formula, system, method, remark, ground-state IAO charge of Si [e]
Si(110)–SiO2 interface, Si atom (bonded to 3 O at 1.63 to 1.64 Å and 1 Si at 2.55 Å; 1.4 Å from the defect's centre; 4.5 Å into the amorphous SiO2 from the interface) at an O vacancy (charge 0; 5.5 Å into the amorphous SiO2 from the interface) in a stack, HSE06, one small model of the interface, 1.38